ZrMoN (P4/nmm), (100) face, 8.0 Å thick layer / r2SCAN+SOC / WF 3.3 eV
Ru3Pt2Ag (Cm), (010) face, 5.4 Å thick layer / HSE06 / WF 4.9 eV
Mg5In (Amm2), (100) surface, 4.8 Å film / TM / WF 3.7 eV
ScAgGa (Immm), (100) surface, 6.7 Å film / r2SCAN / WF 4.2 eV
ScPtAgZn (F-43m), (110) face, 6.8 Å thick layer / r2SCAN+rVV10+SOC / WF 4.2 eV
LaYGe3 (Cmcm), (001) face, 8.0 Å thick layer / PBEsol / WF 3.6 eV
Pd2NiTe2 (Ibam), (010) face, 11.3 Å thick layer / HSE06 / WF 4.7 eV
Rh2NiAl3 (P4/mmm), (110) face, 8.4 Å thick layer / PBEsol / WF 4.9 eV
TaWSi4 (P4/mmm), (110) surface, 11.4 Å film / r2SCAN+SOC / WF 4.2 eV
Nb3Mo2Ru, thin (010)-oriented layer, approx. thickness: 14 Å, orientation: {110} (parent cubic basis), substitution: Ag for outermost Ru / PBEsol / WF 4.5 eV
MoSi2-type Au2Al, (100) face, 10.0 Å thick layer / PBEsol / WF 4.6 eV
ZrTiSi (P4/nmm), (100) face, 5.6 Å thick layer / BEEF-vdW / WF 4.0 eV
Au6Ag2Zn3 (C2/m), (100) face, 13.9 Å thick layer / SG4 / WF 4.6 eV
LaRhGe (C2/m), (001) face, 5.2 Å thick layer / r2SCAN+SOC / WF 2.4 eV
SrMgAg (Pnma), (100) face, 7.7 Å thick layer / PBEsol / WF 3.4 eV
PtCu6 (I4/mmm), (001) face, 11.4 Å thick layer / HSE06 / WF 4.2 eV
Ti4CO (I41md), (110) face, 4.9 Å thick layer / LDA / WF 2.8 eV
HfTi2Al2 (P4/mbm), (100) face, 3.7 Å thick layer / PBEsol / WF 4.1 eV
YPt2Al (P63/mmc), (11-20) face, 10.8 Å thick layer / GAM / WF 3.8 eV
Fe5WSi4, (110) film, about 8 Å thick (on the ordered crystal's own axes), with Cr for the outermost Fe / BEEF-vdW (remark: doubtful) / WF 4.8 eV
AuIn8Bi2 (C2/m), (100) face, 8.5 Å thick layer / PBEsol / WF 3.7 eV
Zr6CN2 (P-31m), (10-10) face, 14.7 Å thick layer / SOGGA / WF 3.0 eV
Sr2AgZn (P4/mmm), (110) surface, 10.9 Å film / r2SCAN / WF 2.7 eV
Y5GeTe4, thin (001)-oriented layer, t ≈ 9 Å, outermost Y atoms replaced with La / r2SCAN / WF 2.8 eV